DFT results

Within r2SCAN+rVV10, La2S3 (Pnma) is found to have a volumetric mass density of 4.98 g cm⁻³, an energy above the convex hull of competing phases of -77 meV/atom and a cohesive energy of 6.08 eV per atom. Measurements on it find a density of 4.93 g/cm³ (type A). Measurements on La2S3 (phase not stated) find a cohesive energy of 6.04 eV per atom (heats of formation).
β-FeSO₄ was studied in Boltzmann equation in r2SCAN+U (remark: without scattering by spins), where its lattice thermal conductivity anisotropy κ_max/κ_min at room temperature (r2SCAN+U, BTE) equals 1.25, its r2SCAN+U BTE phonon thermal conductivity κph in the direction of poorest heat conduction at room temperature equals 2.32 W/m-K and its mean phonon thermal conductivity κph at room temperature calculated using r2SCAN with a Hubbard U correction equals 2.51 W/m-K.
CuAs₂O₆ (C2/m, monoclinic) was studied in DFT (r2SCAN), where its max. atomic moment equals 0.73 Bohr magnetons, its Js equals 0.00 T and its ferromagnetic stabilization energy relative to the lowest competing magnetic order equals -13 meV per magnetic atom.
CdGa₄As₄S (R3m, rhombohedral) was studied in r2SCAN+rVV10, where its incompressibility equals 72 GPa.